Calculated properties

We ran r2SCAN on a substitutional niobium impurity at the aluminum site (Nb_Al) in CuAu-I Ga0.5Al0.5As (an ordered alloy) and found that its nearest-neighbour Nb–As distance, charge state +2 is 2.49 Å, its distance of the Nb atom from the lattice site, charge +2 is 0.03 Å, its nearest-neighbour Nb–As distance, charge state +1 is 2.53 Å, its distance of the Nb atom from the lattice site, charge +1 is 0.03 Å, its nearest-neighbour Nb–As distance, charge state 0 is 2.55 Å and its distance of the Nb atom from the lattice site, charge 0 is 0.02 Å.